DFT results

r2SCAN predicts that an O atom (bonded to 3 Ga; 3.68 Å from the defect) at interstitial H (charge -1; as a hydroxyl; nearest metals Ga at 2.4 Å, Ga at 2.5 Å, Ga at 2.5 Å, In at 2.9 Å and Ga at 3.2 Å) in amorphous In-Ga oxide (In:Ga = 1:2) (remark: not checked against measurements; a learned potential made the glass; metals trap two of the electrons, and in HSE06 such forms are almost never as stable as charge +1; without the cell's charged background, about 0.2 eV higher per unit of positive charge; with the core hole its sign may differ) has an initial-state O 1s core-level shift (CLS) from the mean O binding energy in the defect-free film of 0.54 eV and an initial-state O 1s core-level binding energy shift relative to the same atom in the defect-free structure of 0.15 eV.
r2SCAN gives an O atom (bonded to 2 In and 2 Ga; 2.53 Å from the defect) at an O vacancy (charge +2; the missing O was bonded to 2 In and 1 Ga; nearest metals In at 2.0 Å, Ga at 2.1 Å, Ga at 2.5 Å, In at 2.7 Å and Ga at 3.3 Å) in InGaZnO4 quenched into the amorphous state at 3 K ps⁻¹ (remark: not checked against measurements; a learned potential made the glass; without the cell's charged background, about 0.2 eV higher per unit of positive charge; with the core hole its sign may differ) an initial-state O 1s core-level shift (CLS) from the mean O binding energy in the defect-free film of 0.53 eV and an initial-state O 1s core-level binding energy shift relative to the same atom in the defect-free structure of -0.20 eV.
r2SCAN predicts that an O atom (bonded to 2 Ga and 1 Zn; 3.80 Å from the defect) at an O vacancy (charge +2; the missing O was bonded to 2 Ga and 1 Zn; nearest metals Zn at 1.7 Å, Ga at 2.2 Å, Ga at 2.6 Å, Ga at 3.1 Å and Zn at 3.1 Å) in non-crystalline Ga-Zn oxide of metal composition Ga:Zn = 2:1 (remark: not checked against measurements; a learned potential made the glass; includes a lasting rearrangement of the glass; without the cell's charged background, about 0.2 eV higher per unit of positive charge; with the core hole its sign may differ) has an initial-state O 1s core-level shift (CLS) from the mean O binding energy in the defect-free film of -0.14 eV and an initial-state O 1s core-level binding energy shift relative to the same atom in the defect-free structure of -0.48 eV.
r2SCAN predicts that an O atom (bonded to 1 In, 1 Ga and 2 Zn; 2.81 Å from the defect) at an O vacancy with one H 3.7 Å away (charge +1; as H on metal; the missing O was bonded to 3 In and 2 Zn; the metals nearest to the vacant site are Zn at 2.2 Å, In at 2.2 Å, In at 2.3 Å, In at 2.5 Å and Zn at 2.5 Å) in amorphous In-Ga-Zn oxide (In:Ga:Zn = 2:1:3) (remark: not checked against measurements; a learned potential made the glass; without the cell's charged background, about 0.2 eV higher per unit of positive charge; with the core hole its sign may differ) has an initial-state O 1s core-level shift (CLS) from the mean O binding energy in the defect-free film of 0.51 eV and an initial-state O 1s core-level binding energy shift relative to the same atom in the defect-free structure of 0.06 eV.
r2SCAN gives an O atom (bonded to 1 In, 1 Ga and 1 Zn; 3.37 Å from the defect) at an O vacancy holding one H (charge -1; as H on metal; the missing O was bonded to 1 In and 2 Zn; nearest metals Zn at 1.7 Å, Zn at 1.9 Å, In at 2.3 Å, Ga at 3.3 Å and Ga at 3.7 Å) in amorphous In-Ga-Zn oxide (In:Ga:Zn = 1:2:1) (remark: not checked against measurements; a learned potential made the glass; metals trap two of the electrons, and in HSE06 such forms are almost never as stable as charge +1; without the cell's charged background, about 0.2 eV higher per unit of positive charge; with the core hole its sign may differ) an initial-state O 1s core-level shift (CLS) from the mean O binding energy in the defect-free film of -0.58 eV and an initial-state O 1s core-level binding energy shift relative to the same atom in the defect-free structure of 0.09 eV.
r2SCAN gives an O atom (bonded to 3 Ga; 2.18 Å from the defect) at an O vacancy holding one H (charge +1; as H on metal; the missing O was bonded to 3 Ga; nearest metals Ga at 1.6 Å, Ga at 1.9 Å, Ga at 2.3 Å, Ga at 3.2 Å and Ga at 3.6 Å) in amorphous Ga-Zn oxide (Ga:Zn = 5:1) (remark: not checked against measurements; a learned potential made the glass; includes a lasting rearrangement of the glass; without the cell's charged background, about 0.2 eV higher per unit of positive charge; with the core hole its sign may differ) an initial-state O 1s core-level shift (CLS) from the mean O binding energy in the defect-free film of 0.27 eV and an initial-state O 1s core-level binding energy shift relative to the same atom in the defect-free structure of 0.39 eV.
r2SCAN gives an O atom (bonded to 4 Zn; 3.49 Å from the defect) at interstitial H (charge +1; as a hydroxyl; nearest metals Zn at 2.3 Å, Zn at 2.4 Å, Zn at 2.5 Å, Zn at 2.8 Å and In at 3.3 Å) in amorphous In-Zn oxide (In:Zn = 1:3) (remark: not checked against measurements; a learned potential made the glass; includes a lasting rearrangement of the glass; without the cell's charged background, about 0.2 eV higher per unit of positive charge; with the core hole its sign may differ) an initial-state O 1s core-level shift (CLS) from the mean O binding energy in the defect-free film of -0.10 eV and an initial-state O 1s core-level binding energy shift relative to the same atom in the defect-free structure of -0.02 eV.
r2SCAN gives an O atom (bonded to 1 In and 2 Ga; 3.06 Å from the defect) at interstitial H (charge -1; as H on metal; nearest metals Ga at 1.5 Å, Ga at 2.7 Å, Ga at 2.9 Å, In at 3.2 Å and Ga at 3.3 Å) in non-crystalline In-Ga oxide of metal composition In:Ga = 1:5 (remark: not checked against measurements; a learned potential made the glass; usually not the lowest form at this charge; includes a lasting rearrangement of the glass; without the cell's charged background, about 0.2 eV higher per unit of positive charge; with the core hole its sign may differ) an initial-state O 1s core-level shift (CLS) from the mean O binding energy in the defect-free film of 0.23 eV and an initial-state O 1s core-level binding energy shift relative to the same atom in the defect-free structure of 0.41 eV.
r2SCAN predicts that an O atom (bonded to 3 In; 2.81 Å from the defect) at interstitial H (charge +1; as a hydroxyl; nearest metals Ga at 2.4 Å, In at 2.6 Å, In at 2.7 Å, In at 2.9 Å and In at 3.1 Å) in non-crystalline In-Ga oxide of metal composition In:Ga = 3:1 (remark: not checked against measurements; a learned potential made the glass; without the cell's charged background, about 0.2 eV higher per unit of positive charge; with the core hole its sign may differ) has an initial-state O 1s core-level shift (CLS) from the mean O binding energy in the defect-free film of -0.48 eV and an initial-state O 1s core-level binding energy shift relative to the same atom in the defect-free structure of -0.02 eV.
r2SCAN gives an O atom (bonded to 1 In and 3 Zn; 3.11 Å from the defect) at an O vacancy holding one H (charge -1; as H on metal; the missing O was bonded to 2 In and 2 Zn; nearest metals Zn at 1.8 Å, In at 1.8 Å, Zn at 2.3 Å, In at 2.3 Å and Zn at 3.3 Å) in non-crystalline In-Zn oxide of metal composition In:Zn = 2:1 (remark: not checked against measurements; a learned potential made the glass; the structure isn't a minimum in HSE06; it may ionize in a larger cell; metals trap two of the electrons, and in HSE06 such forms are almost never as stable as charge +1; without the cell's charged background, about 0.2 eV higher per unit of positive charge; with the core hole its sign may differ) an initial-state O 1s core-level shift (CLS) from the mean O binding energy in the defect-free film of 0.17 eV and an initial-state O 1s core-level binding energy shift relative to the same atom in the defect-free structure of 0.00 eV.
r2SCAN gives an O atom (bonded to 1 Ga and 3 Zn; 3.28 Å from the defect) at interstitial H (charge -1; as a hydroxyl; nearest metals Zn at 2.3 Å, Zn at 2.4 Å, Ga at 2.6 Å, Zn at 2.9 Å and Ga at 2.9 Å) in non-crystalline Ga-Zn oxide of metal composition Ga:Zn = 1:1 (remark: not checked against measurements; a learned potential made the glass; metals trap two of the electrons; includes a lasting rearrangement of the glass; without the cell's charged background, about 0.2 eV higher per unit of positive charge; with the core hole its sign may differ) an initial-state O 1s core-level shift (CLS) from the mean O binding energy in the defect-free film of 0.27 eV and an initial-state O 1s core-level binding energy shift relative to the same atom in the defect-free structure of 0.02 eV.
r2SCAN predicts that an O atom (bonded to 3 Ga; 3.43 Å from the defect) at interstitial H (charge +1; as a hydroxyl; nearest metals Ga at 2.4 Å, Ga at 2.4 Å, Ga at 2.8 Å, Zn at 2.9 Å and Ga at 3.0 Å) in amorphous multicomponent oxide with In, Ga and Zn cations in a mole ratio of 1:4:1 (remark: not checked against measurements; a learned potential made the glass; without the cell's charged background, about 0.2 eV higher per unit of positive charge; with the core hole its sign may differ) has an initial-state O 1s core-level shift (CLS) from the mean O binding energy in the defect-free film of 1.01 eV and an initial-state O 1s core-level binding energy shift relative to the same atom in the defect-free structure of 0.44 eV.
r2SCAN predicts that an O atom (bonded to 2 Ga and 1 Zn; to 2 Ga and 2 Zn without the defect; 2.91 Å from the defect) at an O vacancy holding two H (charge +2; as one H on metal and a hydroxyl; the missing O was bonded to 2 Ga and 1 Zn; nearest metals Ga at 1.7 Å, Zn at 2.0 Å, Ga at 2.9 Å, Zn at 3.0 Å and Ga at 3.3 Å) in non-crystalline Ga-Zn oxide of metal composition Ga:Zn = 1:5 (remark: not checked against measurements; a learned potential made the glass; without the cell's charged background, about 0.2 eV higher per unit of positive charge; with the core hole its sign may differ) has an initial-state O 1s core-level shift (CLS) from the mean O binding energy in the defect-free film of 0.56 eV and an initial-state O 1s core-level binding energy shift relative to the same atom in the defect-free structure of 0.09 eV.
r2SCAN predicts that an O atom (bonded to 3 In and 1 Zn; 3.07 Å from the defect) at an O vacancy (charge +2; the missing O was bonded to 3 In; nearest metals In at 2.3 Å, In at 2.5 Å, In at 3.2 Å, In at 3.6 Å and In at 3.7 Å) in non-crystalline In-Zn oxide of metal composition In:Zn = 5:1 (remark: not checked against measurements; a learned potential made the glass; includes a lasting rearrangement of the glass; without the cell's charged background, about 0.2 eV higher per unit of positive charge; with the core hole its sign may differ) has an initial-state O 1s core-level shift (CLS) from the mean O binding energy in the defect-free film of 0.12 eV and an initial-state O 1s core-level binding energy shift relative to the same atom in the defect-free structure of 0.37 eV.
r2SCAN gives an O atom (neighbours In at 2.07 Å (which has 6 O), In at 2.16 Å (6 O), In at 2.23 Å (6 O), In at 2.41 Å (6 O)) in amorphous multicomponent oxide with In, Ga and Zn cations in a mole ratio of 4:1:1 (defect-free, quenched sample 7) (remark: not checked against measurements; a learned potential made the glass) an initial-state O 1s core-level shift (CLS) from the mean O binding energy in the defect-free film of -0.79 eV.
r2SCAN gives an O atom (bonded to 2 In and 1 Ga; 3.94 Å from the defect) at interstitial H (charge +1; as a hydroxyl; nearest metals Ga at 2.5 Å, In at 2.7 Å, In at 2.7 Å, Ga at 2.8 Å and In at 3.1 Å) in non-crystalline In-Ga oxide of metal composition In:Ga = 1:1 (remark: not checked against measurements; a learned potential made the glass; without the cell's charged background, about 0.2 eV higher per unit of positive charge; with the core hole its sign may differ) an initial-state O 1s core-level shift (CLS) from the mean O binding energy in the defect-free film of -0.51 eV and an initial-state O 1s core-level binding energy shift relative to the same atom in the defect-free structure of 0.23 eV.